Relaxed structures from a DFT study of one Ga atom on free-standing monolayer 1H-WS2 with two neighbouring S vacancies in the upper face

They can include metastable forms and reference structures, such as a clean host or a free molecule. Learned potentials proposed many of the starting structures, and made any amorphous part.

A slab (GaS52W27, net moment 1 μB), relaxed in r2SCAN+rVV10:
80
Lattice="14.2655 8.2362 0 -14.2655 8.2362 0 0 0 17" pbc="T T F"
S -0.802 1.377 6.417
S -2.386 15.089 6.519
S 0.76 15.109 6.462
S -5.545 4.114 6.617
S -2.39 4.101 6.564
S 0.808 4.092 6.568
S 3.966 4.096 6.64
S 2.38 6.845 6.638
S 5.543 6.847 6.647
S -10.289 6.864 6.552
S -7.127 6.865 6.629
S -3.959 6.862 6.635
S -0.789 6.862 6.62
S 8.709 6.851 6.617
S -11.886 9.603 6.551
S -8.723 9.61 6.637
S -2.369 9.612 6.641
S 0.792 9.602 6.636
S 3.959 9.594 6.637
S 7.136 9.596 6.626
S 10.307 9.622 6.562
S -7.135 12.342 6.648
S -3.955 12.347 6.63
S 2.359 12.34 6.573
S 5.56 12.336 6.608
S -0.764 12.357 6.592
S -5.545 9.607 6.65
W 0.719 2.202 8.048
W -11.945 7.711 8.046
W 13.474 7.839 7.992
W -2.306 2.239 8.068
W -0.79 4.985 8.138
W 10.34 7.787 8.129
W -2.341 13.306 8.148
W 3.947 13.276 8.135
W 0.833 13.358 8.097
W -7.132 5.026 8.18
W -3.951 5.01 8.175
W 2.365 4.994 8.185
W 5.543 5.016 8.211
W -8.74 7.768 8.176
W -5.545 7.769 8.204
W -2.369 7.77 8.196
W 0.794 7.764 8.195
W 3.957 7.766 8.207
W 7.142 7.772 8.194
W -10.332 10.494 8.185
W -7.138 10.513 8.212
W -3.95 10.528 8.205
W -0.777 10.542 8.191
W 2.372 10.536 8.187
W 5.551 10.517 8.187
W 8.741 10.517 8.171
W -5.535 13.268 8.193
S -2.328 4.019 9.687
S 0.739 3.983 9.681
S -5.536 4.104 9.74
S -0.788 6.809 9.735
S -10.4 6.852 9.688
S -7.154 6.851 9.749
S 8.767 6.88 9.733
S 11.987 6.943 9.659
S -12.045 9.494 9.665
S 7.156 9.609 9.746
S 10.411 9.599 9.683
S -3.916 12.385 9.741
S 2.354 12.435 9.707
S 5.526 12.364 9.727
S -0.726 12.456 9.7
S 3.936 4.08 9.76
S -3.948 6.835 9.754
S 2.364 6.828 9.759
S 5.553 6.857 9.766
S -8.751 9.584 9.755
S -5.54 9.602 9.769
S -2.357 9.616 9.76
S 0.796 9.612 9.753
S 3.958 9.617 9.755
S -7.122 12.35 9.768
Ga 0.493 15.796 10.583

A slab (GaS52W27, net moment 1 μB), relaxed in r2SCAN+rVV10:
80
Lattice="14.2655 8.2362 0 -14.2655 8.2362 0 0 0 17" pbc="T T F"
S -0.778 1.355 6.439
S 0.788 15.117 6.438
S 0.814 4.11 6.539
S -10.299 6.883 6.542
S -11.863 9.62 6.524
S -2.385 15.093 6.49
S -5.539 4.12 6.606
S -2.379 4.094 6.557
S 3.976 4.12 6.598
S -7.126 6.867 6.607
S -3.954 6.858 6.613
S -0.785 6.866 6.595
S 2.387 6.864 6.606
S 5.551 6.87 6.614
S 8.715 6.867 6.587
S -8.707 9.615 6.598
S -5.539 9.604 6.614
S -2.363 9.611 6.607
S 0.801 9.612 6.605
S 3.965 9.616 6.612
S 7.145 9.617 6.608
S 10.325 9.632 6.555
S -3.959 12.346 6.587
S -7.129 12.353 6.607
S -0.759 12.358 6.554
S 2.358 12.361 6.557
S 5.555 12.357 6.596
W 0.759 2.234 8.027
W -11.953 7.774 8.03
W -0.781 16.018 7.982
W -2.288 2.241 8.073
W -0.78 4.995 8.12
W 2.374 5.013 8.15
W 10.346 7.786 8.11
W -10.307 10.519 8.143
W -2.348 13.298 8.109
W 3.937 13.296 8.121
W 0.798 13.366 8.072
W -7.13 5.037 8.166
W -3.941 5.012 8.162
W 5.553 5.034 8.171
W -8.735 7.782 8.151
W -5.542 7.773 8.177
W -2.364 7.775 8.168
W 0.799 7.776 8.165
W 3.964 7.783 8.176
W 7.147 7.785 8.167
W -7.128 10.524 8.171
W -3.948 10.529 8.166
W -0.774 10.547 8.158
W 2.372 10.549 8.162
W 5.554 10.533 8.169
W 8.749 10.524 8.16
W -5.533 13.276 8.154
S -2.293 15.144 9.637
S 2.283 1.317 9.658
S -2.314 4.029 9.679
S 0.76 4.01 9.662
S -5.532 4.112 9.726
S 3.952 4.103 9.721
S -3.943 6.846 9.731
S -0.781 6.824 9.709
S 2.372 6.842 9.727
S -10.413 6.886 9.663
S -7.152 6.866 9.728
S 5.559 6.869 9.734
S 8.766 6.881 9.704
S -8.734 9.604 9.721
S -5.535 9.612 9.734
S -2.355 9.623 9.726
S 0.797 9.622 9.725
S 3.959 9.631 9.731
S 7.158 9.617 9.727
S 10.417 9.596 9.673
S -7.116 12.361 9.728
S -3.921 12.383 9.703
S 2.334 12.449 9.679
S 5.52 12.38 9.711
S -0.745 12.455 9.673
Ga 0.118 0.122 10.562

A slab (GaS52W27, net moment 1 μB), relaxed in r2SCAN+rVV10:
80
Lattice="14.2655 8.2362 0 -14.2655 8.2362 0 0 0 17" pbc="T T F"
Ga 13.479 7.783 5.88
S -0.799 1.389 7.754
S 2.419 1.397 7.837
S 11.872 6.855 7.842
S 0.803 15.087 7.755
S -2.399 4.108 7.912
S 0.81 4.122 7.893
S -10.291 6.878 7.893
S 10.286 9.629 7.908
S -0.784 12.331 7.908
S 2.357 12.342 7.913
S -5.559 4.121 7.974
S 3.976 4.119 7.979
S 7.133 4.119 8.001
S -7.132 6.87 7.981
S -3.97 6.864 7.986
S -0.797 6.866 7.963
S 2.383 6.862 7.981
S 5.547 6.862 8.003
S 8.709 6.865 7.974
S -8.711 9.621 7.979
S -5.55 9.61 8.003
S -2.382 9.605 7.984
S 0.789 9.599 7.974
S 3.959 9.603 7.986
S 7.126 9.608 7.984
S -3.966 12.348 7.974
S 5.547 12.35 7.963
W 0.77 2.203 9.346
W -11.973 7.802 9.346
W 13.494 7.792 9.302
W -2.326 2.22 9.403
W 0.759 13.35 9.403
W 3.929 2.269 9.513
W -7.145 5.037 9.536
W -3.958 5.013 9.524
W -0.794 4.988 9.475
W 2.367 5.008 9.517
W 8.735 5.044 9.546
W -8.746 7.783 9.517
W -2.376 7.77 9.543
W 0.789 7.768 9.536
W 10.353 7.804 9.478
W -0.786 10.538 9.526
W 2.361 10.54 9.524
W 5.541 10.531 9.543
W 8.732 10.524 9.526
W -2.332 13.302 9.478
W 3.922 13.292 9.475
W 5.544 5.028 9.561
W -5.553 7.774 9.557
W 3.955 7.778 9.557
W 7.143 7.784 9.552
W -7.139 10.525 9.561
W -3.954 10.532 9.552
S 2.196 1.269 11.004
S -2.328 4.007 11.024
S 0.745 3.972 10.998
S -10.454 6.897 10.998
S 12.075 6.973 10.994
S 10.415 9.6 11.04
S -0.745 12.457 11.04
S 2.306 12.455 11.024
S -5.543 4.111 11.094
S 3.927 4.085 11.098
S 7.144 4.126 11.119
S -3.953 6.837 11.106
S -0.791 6.806 11.076
S 2.358 6.832 11.102
S -7.171 6.864 11.102
S 5.55 6.867 11.12
S 8.783 6.892 11.084
S -8.765 9.596 11.098
S -5.544 9.611 11.12
S -2.36 9.617 11.105
S 0.788 9.617 11.094
S 3.943 9.632 11.106
S 7.148 9.621 11.105
S -3.906 12.398 11.084
S 5.498 12.386 11.076

A slab (GaS52W27, net moment 1 μB), relaxed in r2SCAN+rVV10:
80
Lattice="14.2655 8.2362 0 -14.2655 8.2362 0 0 0 17" pbc="T T F"
Ga -13.636 8.593 5.825
S -0.798 1.366 7.82
S 0.785 15.096 7.822
S 2.406 1.387 7.9
S 0.807 4.121 7.948
S -10.291 6.872 7.948
S 11.897 6.868 7.902
S -5.554 4.118 8.031
S -2.397 4.107 7.971
S 3.979 4.119 8.033
S -7.13 6.869 8.037
S -3.967 6.866 8.042
S -0.796 6.869 8.02
S 2.385 6.861 8.036
S 8.721 6.864 8.032
S -8.707 9.62 8.034
S -2.378 9.61 8.042
S 0.791 9.601 8.031
S 3.964 9.602 8.042
S 7.135 9.605 8.042
S 10.295 9.623 7.974
S -0.782 12.339 7.974
S 2.36 12.34 7.971
S 5.552 12.346 8.02
S -3.958 12.355 8.033
S 5.553 6.861 8.058
S -5.545 9.612 8.058
S -7.127 12.356 8.056
W 0.758 2.211 9.409
W -11.968 7.783 9.409
W 13.487 7.786 9.373
W -2.319 2.225 9.468
W -0.793 4.99 9.532
W 10.364 7.796 9.54
W -2.331 13.312 9.541
W 0.77 13.349 9.469
W 3.927 13.288 9.532
W -7.141 5.035 9.592
W -3.955 5.014 9.581
W 2.368 5.005 9.572
W 5.547 5.027 9.615
W 8.738 5.043 9.604
W -8.745 7.782 9.572
W -5.55 7.775 9.612
W -2.373 7.773 9.599
W 0.792 7.768 9.592
W 3.959 7.776 9.612
W 7.15 7.782 9.609
W -10.332 10.505 9.569
W -7.137 10.524 9.615
W -3.95 10.535 9.609
W -0.783 10.541 9.586
W 2.366 10.538 9.581
W 5.546 10.528 9.599
W 8.739 10.522 9.586
S -2.326 4.012 11.084
S 0.746 3.977 11.058
S -0.788 6.809 11.133
S -10.446 6.891 11.059
S 8.786 6.889 11.143
S 12.074 6.97 11.07
S -12.069 9.502 11.059
S 10.42 9.601 11.101
S -3.905 12.398 11.143
S 2.313 12.449 11.084
S 5.504 12.382 11.133
S -0.739 12.457 11.101
S -5.539 4.112 11.151
S 3.93 4.082 11.152
S -3.951 6.839 11.162
S 2.362 6.83 11.156
S -7.168 6.864 11.156
S 5.554 6.864 11.175
S -8.764 9.596 11.152
S -5.542 9.612 11.175
S -2.357 9.619 11.162
S 0.793 9.616 11.151
S 3.949 9.628 11.162
S 7.153 9.619 11.162
S -7.12 12.36 11.174

A slab (GaS52W27, net moment 1 μB), relaxed in r2SCAN+rVV10:
80
Lattice="14.2655 8.2362 0 -14.2655 8.2362 0 0 0 17" pbc="T T F"
S -0.821 1.749 6.644
S -2.452 4.282 7.022
S 10.201 9.669 7.032
S -2.53 14.995 6.976
S 2.353 1.39 7.111
S -5.582 4.165 7.147
S 0.818 4.173 7.103
S -10.253 6.843 7.107
S -0.822 12.297 7.127
S 2.483 12.254 7.064
S 3.957 4.102 7.223
S 7.113 4.12 7.239
S 2.381 6.849 7.204
S 5.536 6.833 7.221
S -7.131 6.897 7.191
S -3.996 6.94 7.184
S -0.805 6.928 7.156
S 8.665 6.856 7.164
S 3.988 9.55 7.186
S -8.742 9.63 7.223
S -5.574 9.642 7.234
S -2.393 9.631 7.212
S 0.791 9.591 7.19
S 7.107 9.596 7.17
S -3.992 12.342 7.203
S 5.572 12.338 7.167
S 0.754 15.049 7.297
Ga 12.965 8.357 8.036
W 0.646 2.298 8.543
W -2.396 2.432 8.47
W -0.82 5.053 8.65
W -11.846 7.781 8.64
W 10.288 7.851 8.628
W 0.876 13.105 8.604
W -7.138 5.053 8.736
W -3.983 5.081 8.701
W -8.73 7.778 8.746
W 2.409 10.479 8.726
W 5.552 10.511 8.744
W 8.708 10.557 8.687
W -2.365 13.275 8.711
W 3.966 13.253 8.692
W 3.892 2.267 8.761
W 2.346 5.01 8.755
W 5.527 5.023 8.8
W 8.723 5.055 8.771
W -5.565 7.803 8.778
W -2.391 7.799 8.755
W 0.786 7.771 8.751
W 3.961 7.753 8.779
W 7.128 7.781 8.758
W -7.162 10.534 8.802
W -3.97 10.544 8.788
W -0.785 10.531 8.758
W 0.079 15.262 9.597
S 10.423 9.685 10.15
S 2.108 1.308 10.239
S 0.672 4.014 10.213
S -2.361 4.086 10.189
S 11.992 6.953 10.193
S -5.541 4.13 10.276
S 3.903 4.081 10.341
S -10.374 6.85 10.262
S -0.807 6.831 10.285
S 2.348 6.83 10.329
S -7.158 6.865 10.324
S -3.968 6.866 10.315
S 5.554 6.863 10.348
S 8.779 6.929 10.284
S -8.785 9.593 10.335
S -2.366 9.623 10.335
S 0.809 9.602 10.309
S 3.976 9.596 10.322
S 7.165 9.63 10.297
S 2.403 12.339 10.259
S -3.932 12.401 10.321
S -0.744 12.434 10.305
S 5.539 12.362 10.285
S 7.134 4.137 10.356
S -5.56 9.626 10.356

A slab (GaS52W27, net moment 1 μB), relaxed in r2SCAN+rVV10:
80
Lattice="14.2655 8.2362 0 -14.2655 8.2362 0 0 0 17" pbc="T T F"
S -0.75 1.851 6.565
S -2.733 14.842 6.799
S -2.432 4.234 7.107
S 10.253 9.634 7.102
S 2.407 1.395 7.165
S -5.568 4.139 7.233
S 0.859 4.191 7.151
S 8.639 6.843 7.235
S -10.239 6.858 7.202
S -0.789 6.92 7.214
S -0.799 12.302 7.17
S 2.431 12.31 7.177
S 0.818 15.091 7.192
S 3.986 4.11 7.292
S 5.54 6.846 7.303
S -7.123 6.878 7.287
S -3.984 6.901 7.264
S 2.404 6.87 7.271
Ga 12.961 8.153 7.321
S -8.718 9.617 7.308
S -5.569 9.612 7.314
S -2.394 9.611 7.265
S 0.811 9.601 7.25
S 3.987 9.586 7.272
S 7.119 9.601 7.251
S -7.15 12.342 7.309
S -4.003 12.302 7.263
S 5.565 12.348 7.261
W -2.28 2.348 8.509
W 0.683 2.293 8.581
W -0.79 5.037 8.703
W -11.875 7.79 8.716
W 10.326 7.782 8.659
W 0.787 13.244 8.671
W -2.355 13.287 8.732
W 3.915 2.275 8.834
W -7.125 5.036 8.829
W -3.956 5.036 8.779
W 2.374 5.023 8.814
W 8.724 5.04 8.834
W -8.722 7.776 8.841
W -2.374 7.781 8.818
W 0.797 7.776 8.812
W 7.139 7.785 8.836
W -0.782 10.524 8.8
W 2.394 10.519 8.803
W 5.56 10.521 8.832
W 8.745 10.528 8.759
W 3.952 13.282 8.781
W 5.543 5.027 8.876
W -5.548 7.778 8.863
W 3.967 7.776 8.858
W -7.146 10.525 8.884
W -3.96 10.521 8.854
W -0.15 15.591 9.342
S -2.304 4.011 10.234
S 10.505 9.623 10.176
S 2.115 1.324 10.283
S 0.706 4.006 10.259
S -0.788 6.814 10.342
S 8.807 6.917 10.336
S -0.765 12.419 10.317
S 2.328 12.416 10.316
S -2.281 15.15 10.322
S -5.511 4.091 10.357
S 3.917 4.092 10.412
S 7.15 4.135 10.433
S -3.936 6.83 10.388
S 2.356 6.842 10.396
S -10.391 6.871 10.353
S -7.142 6.85 10.414
S 5.562 6.873 10.424
S -8.772 9.596 10.42
S -5.541 9.61 10.435
S -2.348 9.611 10.392
S 0.802 9.615 10.37
S 3.966 9.627 10.402
S 7.193 9.628 10.378
S -3.904 12.398 10.364
S 5.53 12.369 10.374
